Computed values

- triclinic silver chromium fluoride (Ag2CrF8) [P-1]: r²SCAN Bader partial charge averaged over Ag sites 1.25 e, Bader partial charge averaged over Cr sites 2.36 e, Bader partial charge averaged over F sites -0.61 e
- rhombohedral C6H12PN3 [R3m]: r2SCAN+rVV10 Bader partial charge averaged over C sites 0.24 e, Bader partial charge averaged over H sites 0.04 e, Bader partial charge averaged over P sites 1.33 e, Bader partial charge averaged over N sites -1.07 e
- Mg3Ru [Pmmn]: r²SCAN Bader partial charge averaged over Mg sites 1.45 e, Bader partial charge averaged over Ru sites -4.36 e
- orthorhombic Mg-Cu-Ag compound Mg5CuAg6 [Immm]: r²SCAN Bader partial charge averaged over Mg sites 1.55 e, Bader partial charge averaged over Cu sites -0.03 e, Bader partial charge averaged over Ag sites -1.29 e
- monoclinic Sr2GeSe4 [P21/m]: r2SCAN+rVV10 Bader partial charge averaged over Sr sites 1.54 e, Bader partial charge averaged over Ge sites 1.03 e, Bader partial charge averaged over Se sites -1.03 e
- BaHg2 [P6/mmm]: r²SCAN Bader partial charge averaged over Ba sites 1.29 e, Bader partial charge averaged over Hg sites -0.64 e
- triclinic Li5Cu(PO4)(P2O7) [P-1]: r2SCAN+U Bader partial charge averaged over Li sites 0.91 e, Bader partial charge averaged over Cu sites 1.25 e, Bader partial charge averaged over P sites 3.87 e, Bader partial charge averaged over O sites -1.58 e
- orthorhombic Ca-In compound Ca2In [Pnma]: r²SCAN Bader partial charge averaged over Ca sites 1.26 e, Bader partial charge averaged over In sites -2.52 e